Calculated properties

ZnAs [Pbca], (010) surface, 11.0 Å film by HSE06@PBE → electron affinity 3.80 eV
GeTi2SnO8 [R3m] by PBEsol (remark: doubtful) → hole mass (harmonic mean over directions) 2.756 m_e
ordered Li9Si2.5Ge1.5 [P3m1, trigonal] by PET-OMat-S (machine-learned potential) → transverse speed of sound in a polycrystal 3.712 km/s, elastic Debye temperature 493.1 K
AlCu [C2/m, monoclinic] by PBE → lattice constant a 4.831 Å, lattice constant b 2.789 Å, lattice constant c 8.479 Å
Zn6SeTe5 [C2, monoclinic], (100) slab, 12.7 Å film by PW91 (remark: doubtful: it includes the strain energy of another functional's geometry) → surface energy 0.29 J/m²
Zr2CN [C2/m], (010) surface, 4.9 Å film by RPBE → density of states within about 0.2 eV of the Fermi level 0.387 states/eV per atom
TiSnSe4 [P2/m, monoclinic] by PBE+D3(BJ) → density of states within about 0.2 eV of the Fermi level 0.294 states/eV per atom
ordered Sn0.5Ge0.5S1.25Se0.75, isolated sheet by rSCAN (remark: doubtful: it includes the strain energy of another functional's geometry) → energy of mixing from Sn4S5Se3 and Ge4S5Se3 as such sheets 19.59 meV/atom
InN, (10-10) thin film, about 12 Å thick, with Ga for the outermost In by LDA → electron affinity 5.42 eV
alpha-W by PBEsol → lattice constant a 3.155 Å, density 19.45 g/cm³, mean distance to the nearest neighbour 2.732 Å, shortest distance between two atoms 2.732 Å [measured: a = 3.155 Å (bcc), density = 19.1 g/cm³ (given as specific gravity)]
NbMo2 [P-3m1, trigonal], Hf-on-Nb substitution (HfNb), 1 in 9 by PBEsol → density of states within about 0.4 eV of the Fermi level 0.917 states/eV per atom
Ba3HfTi2O9 [Pmm2, orthorhombic], Pb-on-Ba substitution (PbBa) (site 1 of 2), 1 in 6 by RPBE (remark: doubtful: it includes the strain energy of another functional's geometry) → substitution energy 3.59 eV
InSb, (110) thin film, about 12 Å thick, with P for the outermost Sb by PBE+D3(BJ) → calculated band gap 0.40 eV
LaSbTe [P4/nmm, tetragonal] by PBEsol → volume 29.9 Å³ per atom
AlWMo [I4mm], (100) surface, 6.5 Å film by PBEsol → work function 4.10 eV
rutile HfO2, C-on-O substitution (CO), 1 in 16 by PBEsol → lattice constant a 4.871 Å, lattice constant c 3.226 Å, mean distance from the doped site to its 3 nearest neighbours 2.210 Å, change in volume per atom 1.592 %